At the HSE06 level, interstitial Cr in wurtzite AlN [P63mc] (remark: a lower state may be missing; this method missed its lab check on levels) shows a zero phonon line (hole capture at charge +1) of 2.88 eV, a relaxation energy (hole capture at charge +1) of 0.68 eV, a mean phonon energy (hole capture at charge +1) of 91 meV, a lower bound on the Huang Rhys factor (hole capture at charge +1) of 7.4, a classical barrier to nonradiative capture (hole capture at charge +1) of 1.79 eV and an emission peak if radiative (hole capture at charge +1) of 2.20 eV.

According to PBEsol, Mo [Im-3m] (under a constant hydrostatic tension of 2 GPa, in tension along [111], other stresses relaxed, stress and strain counted from the hydrostatic state) (remark: not checked against measurements; in r2SCAN an instability sets in before the peak) has an ideal tensile strength (first peak of the true stress) of 31.1 GPa and an engineering tensile strain at the peak stress of 22.5 %.

At the rev-vdW-DF2//r²SCAN+rVV10 level, the reaction HfCl3* → HfCl2* + Cl* (further dissociation; following HfCl4 → HfCl3* + Cl*; the grafted Hf is bonded to three O of the surface) on bare amorphous InGaZnO4 (1.16 nm² cell) (remark: not checked against measurements; one patch of a glass that a learned potential made; other bonds change too) shows an activation barrier of 0.34 eV and a reverse barrier of 0.03 eV.

At the r²SCAN on HSE06 geometries level, a complex of F on the O site and C on the Si site (FO–CSi) in α-quartz SiO2 (charge 0, spin 1/2, about C1 symmetry, nucleus: O with 1 C at 1.34 Å and 1 Si at 1.60 Å, 1.34 Å from the atom with the most spin) shows a quadrupole coupling eQVzz/h of ¹⁷O of -10.1 MHz and a net spin on the atom (in its Voronoi cell) of 0.087 electrons.

According to rev-vdW-DF2, CO adspecies on the Si termination of Mo5Si3(110) (remark: this method missed its lab check) has an adsorption energy (negative if bound) of -1.63 eV and a formation energy (against CH4(g), H2O(g) and H2(g)) of 1.12 eV.

At the rev-vdW-DF2 level, Ni(CO)2* on Al/Ni-terminated NiAl(110) precovered with 5.3 Al(CH3)/nm² (lateral cell area: 0.94 nm²) shows a shortest bond from adsorbate Ni to surface Al of 2.46 Å, a shortest bond from adsorbate Ni to surface Ni of 2.51 Å, a shortest bond from adsorbate C to surface Ni of 1.86 Å, a longest Ni-C bond length within the adsorbate of 1.97 Å and a longest C-O bond length within the adsorbate of 1.18 Å.

At the r2SCAN level, a vacancy of Ga in β-Ga2O3 [C2/m] (on the Ga site with 4 O neighbours at a mean 1.84 Å, net spin 2 μB at charge -1 and 1 μB at charge -2, in a metastable form at charge -2) (remark: one charge is never the lowest (negative U); the carrier changes its orbital on the way; such barriers missed their lab check, and real ones can be far lower) shows a classical capture barrier from the configuration-coordinate curves (electron capture at charge -1) of 0.46 eV and a Marcus capture barrier (electron capture at charge -1) of 0.21 eV.

According to r²SCAN+rVV10, Si(100)-(2×1), with one H on each dimer atom, after adsorbing 1.7 HCl per nm² (1.18 nm² cell) (remark: a rebuilt layer, which a real surface needn't reach) has a mean Bader charge (added Cl bonded to 1 Si) of -0.77 e and a mean Cl-Si bond length (added Cl bonded to 1 Si) of 2.077 Å.

According to r2SCAN, Zn-Ti co-doped wurtzite GaN with 8.33% Zn and 8.33% Ti on the cation sites (zero external stress, random alloy modelled by one Ga40Zn4Ti4N48 SQS, no domain walls) (remark: the same calculation in r2SCAN+rVV10 missed its lab check) has a piezoelectric constant d33 of 3.2 pm/V, a piezoelectric constant d31 of -1.5 pm/V, a piezoelectric constant d15 of -2.6 pm/V and a piezoelectric constant d33,f of a clamped film (along c) of 2.34 pm/V.

According to r2SCAN, a free-standing 0.47 nm diameter [10-10] nanowire of Ru [P63/mmc] (6 atoms per repeat) (remark: magnetic here, unlike the bulk, perhaps spuriously; another spin state competes; a lower magnetic state may have been missed) has a density of states at the Fermi level of 0.994 states/(eV atom).

At the r2SCAN level, Hf0.5Zr0.5O2 (polar orthorhombic Pca2₁) doped with Sr on 3.12% of the cation sublattice and charge-balanced by vacancies on 1.56% of O sites (one Zr16Hf15SrO63 quasi-random supercell as a single-domain (001) film, equibiaxial strain of -1%, Voigt axes set with 1 on the long axis and 3 on the polarization vector counted from the fluorite structure) (remark: not checked against measurements) shows a piezoelectric constant e33 of -1.03 C/m², a piezoelectric constant e31 of -1.21 C/m², a piezoelectric constant e32 of -1.68 C/m², a piezoelectric constant e15 of -0.17 C/m² and a piezoelectric constant e24 of 0.67 C/m².

According to HSE06 on r²SCAN geometries, a Ga atom (with a share of the trapped electrons; neighbours O at 2.01, 2.03 and 2.05 Å; nearest metal Zn at 2.62 Å; 1.45 Å from the defect) at an O vacancy (charge 0; the missing O was bonded to 1 In, 1 Ga and 1 Zn; nearest metals Ga at 1.4 Å, Zn at 1.5 Å, In at 2.8 Å, Ga at 3.3 Å and Zn at 3.5 Å) in a-In–Ga–Zn–O with cation ratio In:Ga:Zn = 1:1:4 (remark: such values missed their lab check; a learned potential made the glass) has a quadrupole coupling C_Q of ⁷¹Ga of -21.7 MHz and a field-gradient asymmetry η of 0.35.

According to PBE0-D3(BJ) on r²SCAN+rVV10 geometries, the reaction P-O + HF → P-F + H-O of one molecule with one P-O bond in BPSG with an atomic ratio B:P:Si = 3:2:14 (modeled as Si28B6P4O75) (single site picked for low TS energy, d(P–O) = 1.56 Å, attacked P coordination 4 O, leaving O coordination 1 P + 1 Si, ∠P–O–Si = 147°) (remark: the glass is a bond-switching model) has a theoretical gap of the cell at Γ (before the molecule comes) of 7.63 eV, a theoretical gap of the cell at Γ (with the molecule beside it, before it reacts) of 7.64 eV and a theoretical gap of the cell at Γ (in the product) of 7.64 eV.

According to ωB97M-V/SMD//B3LYP-D4, the second transition state of Si-N bond rupture in the wet etching of SiBN by aqueous OH⁻ (cluster model Si(NH2)3-NHBH2) (3 further explicit waters, etchant at 1 mol/L, associative path; at this point: Si-N breaks and H transfer) has a Si-N Wiberg bond order (bond to the leaving group) of 0.18, an intrinsic atomic orbital charge on the central Si of 1.75 e and an intrinsic atomic orbital charge on the leaving N of -0.94 e.

At the HSE06 on r²SCAN+rVV10 geometries level, ZrO2 (polar orthorhombic Pca2₁) doped with Ba on 3.12% of the cation sublattice and charge-balanced by vacancies on 1.56% of O sites (in-plane cell vectors of the polar phase's (001) plane scaled by +1% biaxial strain, own orientation of lowest energy, one special quasi-random Zr31BaO63 cell) (remark: not checked against measurements) shows an energy relative to the polar Pca21 film of -5.5 meV per formula unit.

According to transition-state theory on HSE06-D3(BJ)//r²SCAN+rVV10, the reaction H* + H* → H2(g) (recombinative desorption) at the two atoms of the upper terrace's last dimer (Ge-H and Ge-H) on hydrogen-terminated Si(001)-2×1 surface with SB steps in the rebonded configuration (lateral cell area of 4.73 nm²) (remark: r2SCAN+rVV10 missed its lab check on barriers) has a log10 of the rate constant of crossing the barrier in s⁻¹ (400 °C) of -1.5, a log10 of the rate constant of crossing the barrier in s⁻¹ (600 °C) of 2.0, a log10 of the rate constant of crossing the barrier in s⁻¹ (800 °C) of 4.2 and a log10 of the rate constant of crossing the barrier in s⁻¹ (1000 °C) of 5.8.

According to PBE0-D3(BJ)/SMD//B3LYP-D4 with no outer waters and a literature proton hydration energy, the aqueous half-reaction [Fe(C2H7NO)(H2O)5]³⁺ + e⁻ ⇌ [Fe(C2H7NO)(H2O)4]²⁺ + H2O (ligand, in any protonation state: ethanolamine) (remark: the same calculation in ωB97M-V/SMD missed its lab check; the method's mean absolute error on like measurements is 0.38 V) has a standard reduction potential vs SHE of 1.18 V.

According to PBEsol, Cu substituting for Co at the coincidence interface of Si-terminated CoSi2(111) with N-terminated WC-type TaN(0001) (1 solute per 0.86 nm², 7:12 surface unit cell match, twist angle 10.9°, TaN strain -2.2% and -2.2%) (remark: the same calculation in r2SCAN missed its lab check; an idealized interface, with no sites tried inside the TaN; a lower structure may exist; the clean interface may be only metastable; the conductor would break within itself first; the fracture surfaces are metastable) has a Rice-Wang change in the work of separation per solute atom (negative if embrittling) (solute on the TaN fracture surface) of 1.15 eV.

At the PBEsol level, wurtzite AlN with In on 8.33% of the cation sites (stress-free, one quasi-random Al44In4N48 cell, single domain) (remark: not checked against measurements) shows a piezoelectric constant e33 of 1.49 C/m², a piezoelectric constant e31 of -0.63 C/m², a piezoelectric constant e15 of -0.36 C/m² and a piezoelectric constant e31,f of a clamped film of -1.08 C/m².

At the RPBE on rescaled r²SCAN geometries level, a self-supporting film (orientation (010), thickness 0.18 nm) of orthorhombic Ni2Si [No. 62] (1 monolayer, 300 K, transport along [100]) (remark: not checked against measurements) shows a ballistic conductance per width (Fermi level shifted by -0.2 eV) of 3.59 G₀/nm, a ballistic conductance per width (Fermi level shifted by -0.1 eV) of 3.00 G₀/nm, a ballistic conductance per width (Fermi level shifted by +0.1 eV) of 3.17 G₀/nm and a ballistic conductance per width (Fermi level shifted by +0.2 eV) of 3.39 G₀/nm.

According to PBEsol, polar orthorhombic ZrO2 whose cation sites are 6.25% Gd and 6.25% Ga, with 3.12% of the O sites vacant to compensate (fully relaxed, one Zr28Gd2Ga2O62 special quasirandom structure (SQS), single-domain, x_1 along the long axis and x_3 along P, with P referenced to fluorite) (remark: not checked against measurements) has an elastic constant C44 of 64 GPa, an elastic constant C55 of 48 GPa and an elastic constant C66 of 79 GPa.

According to r²SCAN+rVV10, monoclinic ZrO2, space group P21/c, doped with neodymium (6.25% of cation sites) and containing 1.56% compensating oxygen vacancies (cell and ions relaxed to zero stress, single Zr30Nd2O63 SQS cell) has a mean static permittivity (at fixed strain) of 20.2, a lowest principal static permittivity (at fixed strain) of 16.7, a middle principal static permittivity (at fixed strain) of 21.2 and a highest principal static permittivity (at fixed strain) of 22.7.

According to HSE06, a Si dangling bond (backed by three Si, a model of the Pb1 centre) with B in place of the Si near the interface of Si(001) surface covered with SiO2 (z = 0.7 Å into Si, with z = 0 at interface 2) (remark: one site in one model; shallow levels aren't counted) has a stable charge with the Fermi level at the VBM of Si of 0.00 e and a stable charge with the Fermi level at the CBM of Si of -1 e.

At the r²SCAN+rVV10 level, a free-standing (01-12) film of 8 cation layers cut from α (corundum, R-3c) Al2O3 (indexed on a 4.8 × 4.8 × 13.0 Å cell, at -2% biaxial strain, bare) (remark: not checked against measurements) shows an in-plane stress along the cell's 4.66 Å edge (of the equally strained bulk crystal, positive if tensile) of -10.51 GPa, an in-plane stress perpendicular to the cell's 4.66 Å edge (of the equally strained bulk crystal, positive if tensile) of -10.69 GPa, an in-plane shear stress magnitude along the cell's 4.66 Å edge (of the equally strained bulk crystal) of 0.01 GPa, a surface stress along the cell's 4.66 Å edge (positive if tensile) of 0.17 N/m, a surface stress perpendicular to the cell's 4.66 Å edge (positive if tensile) of 1.25 N/m and a magnitude of the shear surface stress along the cell's 4.66 Å edge of 0.00 N/m.